Calculated properties

Formula  Space group  System  Method  Result  observed
Sr$_{3}$CuNbN$_{4}$  P2$_{1}$/c  non-spin-polarized  DFT-r2SCAN  calculated minimum direct band gap 1.35 eV  -
CuNiCoSnS$_{4}$  P1  -  r²SCAN+rVV10  calculated minimum direct band gap 0.34 eV  -
Sc$_{3}$AlC$_{2}$OF$_{2}$  P6$_{3}$mc  -  DFT-HSE06  calculated minimum direct band gap 1.22 eV  -
AsF$_{5}$  I4/m  -  DFT-HSE06  calculated minimum direct band gap 6.95 eV  -
CsLiMnS$_{2}$  I$\bar{4}$m2  -  DFT-HSE06  calculated minimum direct band gap 3.90 eV; calculated density 3.51 g/cc; E$_{compound}$ − E$_{competing}$ phases -30 meV atom⁻¹  -
Be$_{4}$Sn$_{5}$As$_{4}$  F$\bar{4}$3m  -  DFT-HSE06  calculated minimum direct band gap 1.87 eV; calculated fundamental gap including spin–orbit effects 1.77 eV  -
tetragonal SrAcFeReO6  #123  -  r²SCAN+U  calculated minimum direct band gap 0.77 eV; calculated fundamental gap including spin–orbit effects 0.62 eV  -
LaCrNbO$_{7}$  P2$_{1}$/c  non-spin-polarized  r²SCAN+rVV10  calculated minimum direct band gap 3.01 eV  -
SiBPO6  Fdd2  -  r²SCAN0  calculated minimum direct band gap 9.45 eV; calculated density 2.62 g/cc; E$_{compound}$ − E$_{competing}$ phases 51 meV atom⁻¹  -
Ta$_{2}$MoO$_{7}$  Cm  -  r²SCAN+U  calculated minimum direct band gap 0.87 eV  -
SiAs$_{2}$Se$_{7}$  P2/c  -  r²SCAN+rVV10  calculated minimum direct band gap 1.30 eV  -
TiO(NO3)2  P21/c  -  r²SCAN+rVV10  calculated minimum direct band gap 3.16 eV  -
Rb$_{3}$OI  Pm$\bar{3}$m  -  DFT-HSE06  calculated minimum direct band gap 1.71 eV  -
antifluorite Li$_{2}$O  -  -  DFT-HSE06  calculated minimum direct band gap 7.16 eV  -
MnFeSc$_{2}$O$_{6}$  R3m  -  r²SCAN+U  calculated minimum direct band gap 1.34 eV  -
Ac$_{2}$Zn$_{3}$P$_{4}$  Pmn2$_{1}$  non-spin-polarized  r²SCAN+rVV10  calculated minimum direct band gap 0.21 eV  -
NaAlVO$_{4}$F  C2/c  -  DFT-HSE06  calculated minimum direct band gap 4.96 eV  -
Sr$_{3}$ScInSb$_{4}$  P2$_{1}$2$_{1}$2$_{1}$  -  DFT-r2SCAN  calculated minimum direct band gap 0.79 eV  -
MgAlH$_{5}$  P2$_{1}$/c  -  r²SCANh  calculated minimum direct band gap 4.07 eV; calculated density 1.45 g/cc; E$_{compound}$ − E$_{competing}$ phases 19 meV atom⁻¹  -
GeSe$_{2}$  C2/m  -  r²SCAN+rVV10  calculated minimum direct band gap 1.52 eV  GeSe2 (P21/c): band gap 2.5 eV (crystalline)
Ge$_{2}$SiO$_{6}$  C2  -  DFT-HSE06  calculated minimum direct band gap 6.18 eV; calculated density 3.63 g/cc; E$_{compound}$ − E$_{competing}$ phases 18 meV atom⁻¹  -
K$_{5}$HfO$_{3}$N  P4/nmm  -  DFT-r2SCAN  calculated minimum direct band gap 0.29 eV  -
Cs$_{2}$NaOsO$_{6}$  P1  -  DFT-HSE06  calculated minimum direct band gap 2.89 eV  -
InRhF$_{6}$  R$\bar{3}$  -  DFT-r2SCAN  calculated minimum direct band gap 2.19 eV  -
Hf$_{3}$O$_{4}$H$_{4}$  I4/mmm  -  DFT-HSE06  calculated minimum direct band gap 0.64 eV  -
FeMoO4  I41md  -  DFT-HSE06  calculated minimum direct band gap 1.62 eV; calculated density 5.52 g/cc; E$_{compound}$ − E$_{competing}$ phases 91 meV atom⁻¹  FeMoO4 (β (MnMoO4 type, monoclinic), C2/m): density 4.368 g/cm³ (X-ray density)
RbNiO$_{2}$  Cmce  -  DFT-r2SCAN  calculated minimum direct band gap 1.20 eV  -
Tl$_{2}$W$_{2}$O$_{7}$  P$\bar{1}$  -  DFT-HSE06  calculated minimum direct band gap 4.43 eV; calculated fundamental gap including spin–orbit effects 4.32 eV  -
Zr(CO$_{3}$)$_{2}$  P2$_{1}$/c  -  r²SCAN+rVV10  calculated minimum direct band gap 3.73 eV  -
SbSe$_{2}$  C2/m  non-spin-polarized  r²SCAN+rVV10  calculated minimum direct band gap 1.40 eV  -
SiN2O7  Pc  -  r²SCAN+rVV10  calculated minimum direct band gap 1.77 eV  -
FeScAlCrTe6  Cm  -  r²SCAN+rVV10  calculated minimum direct band gap 0.37 eV  -